First-principles data

Rh₄PbAs₃ in Imm2 | DFT (r2SCAN) | net moment: 0.00 μB per atom
Hf9Ni11 in I4/m | DFT (r2SCAN) | volume: 15.4 Å³ per atom
Cs₃MnS₄ in P6̄ | r2SCAN+rVV10 | calculated least direct gap: 1.11 eV
Ba₂Ni₅Ge₄ in C2/m | DFT (r2SCAN) | energy of formation: -0.47 eV per atom
PdBi in I41/amd | DFT (r2SCAN) | density: 12.11 g/cm³ | energy above competing phases: 68 meV/atom | cohesive energy: 3.42 eV/atom | states at Fermi level: 0.48 per eV per atom [lab value: PdBi (sobolevskite, P63/mmc): density 11.88 g/cm³ (X-ray density)]
Mg₂GeSe₄ in I4̄ | HSEsol | net moment: 0.00 μB per atom
Cu2SiSe3 in Imm2 | DFT (r2SCAN) | energy of formation: -0.35 eV per atom
Ac₂TeI₂ in R3̄m | DFT-PBE | energy of formation: -1.45 eV per atom
Li7N2Br in Amm2 | r2SCAN+rVV10 | net moment: 0.00 μB per atom
manganosite (MnO), start: HSE06 | spin-polarised G0W0@HSE06 (with PBEsol+U's spin-orbit coupling added) | band gap by G0W0 from HSE06 with spin-orbit coupling: 3.72 eV | splitting of the conduction edge between the spins by G0W0 from HSE06 with spin-orbit coupling: 0.00 eV | margin from the conduction edge up to the lowest empty d level by G0W0 from HSE06 with spin-orbit coupling: 2.02 eV
ordered Mg₀.₂Zn₀.₈Te in I4̄ | r2SCAN+rVV10 | density: 5.27 g/cm³ | energy above competing phases: 10 meV/atom | cohesive energy: 2.73 eV/atom
Co₃FeSe₈ in R3̄, double counting: fixed, kelvin: 600 | PBEsol+DMFT at 600 K with a fixed double counting, paramagnetic | paramagnet's gap by DMFT: 0.0 eV | mass enhancement by DMFT: 2.3 | electronic heat capacity coefficient γ by DMFT, per formula unit: 66.5 mJ/(mol K²) | paramagnet's largest lasting local moment along one axis by DMFT: 0.7 μB | largest instantaneous local moment along one axis by DMFT: 1.61 μB
LiAc₂OsO₆ in P2₁/c | DFT (r2SCAN) | largest atomic moment: 1.33 μB | magnetisation: 0.00 T | lead of parallel spins over the best other order: -36 meV per magnetic atom
Ba2H3I in P-3m1 | HSEsol | volume: 22.7 Å³ per atom
As₄S₇ in P1̄ | r2SCAN+D4 | volume: 27.5 Å³ per atom
Cs₃CuO₃ in P6₃/m | DFT (r2SCAN) | energy of formation: -1.14 eV per atom